Computed values

* ZrTiSi2 (Pmn21), (100) surface, 3.7 Å film: LDA density of states N(E) averaged over approximately EF ± 0.2 eV 0.766 states/eV per atom
* ordered Mg0.5Zn0.5O(10-10) (R-3m), 5.2 Å film: r²SCAN mean nearest-neighbour (NN) spacing 1.915 Å, extent of the slab's atomic coordinates along the surface normal 6.267 Å, separation of the closest pair of atoms 1.759 Å
* chalcopyrite silver gallium sulfide(110) (I-42d), 10.0 Å film: LDA (remark: doubtful: it includes the strain energy of another functional's geometry) surface energy γ 0.55 J/m²
* Sn3Si5 (P1), neutral Si-on-Sn antisite (next to 1 Si and 3 Sn), 32-atom cell, Si-rich: PET-OMat-S (machine-learned potential) formation energy 0.15 eV
* ordered BeTe0.25Se0.75 (P-43m), neutral Se interstitial, 32-atom cell, from the pure elements: PBEsol formation energy 2.62 eV
* TaNbO5 (Pm), Br atom occupying an O lattice site (next to 2 Ta), 1 in 20: LDA substitution energy E_sub 4.10 eV
* ordered In0.5Ga0.5Se (P-6m2), Ge atom occupying a Ga lattice site, 25% Ge: PBEsol theoretical E_LUMO − E_HOMO 0.000 eV
* rock-salt calcium oxide(110), 13.7 Å film: PBE0@PBE theoretical minimum direct band gap 4.351 eV; vs experimental value: bulk CaO (NaCl type, Fm-3m): smallest direct gap 6.88 eV (single crystal, 2 K, direct gap at X point)
* Mg2ZnO3 (P-3m1), neutral O vacancy (next to 3 Mg and 3 Zn), 24-atom cell, from the pure elements: PBEsol formation energy 5.28 eV
* ordered Ba0.5Sr0.5Hf0.5Ti0.5O3 (Pmmm): PBE E_f -3.25 eV/atom
* Sc2InN3 (C2/m): PBEsol theoretical E_gap 0.79 eV
* ordered TiS0.5Se1.5 (P3m1), neutral missing Se atom (site 2 of 3), 24-atom cell: LDA (remark: doubtful) density of states N(E) averaged over approximately EF ± 0.4 eV 0.452 states/eV per atom
* ordered Hf0.25Zr0.25Ti0.5Si (P-1), Ge atom occupying a Si lattice site (next to 1 Hf, 2 Si, 4 Ti and 2 Zr), 1 in 16: PET-OMat-S (machine-learned potential) substitution energy E_sub 0.34 eV
* GeSn2S3Se3 (Cm): r²SCAN+rVV10 (remark: doubtful) harmonic mean of the directional hole effective masses 0.879 mₑ
* wurtzite indium nitride(11-20), 5.3 Å film: HSE06 valence band maximum below the vacuum level 5.88 eV
* TiIrSi2, (100) film, about 8 Å thick (on the ordered crystal's own axes): PBEsol density of states N(E) averaged over approximately EF ± 0.2 eV 0.570 states/eV per atom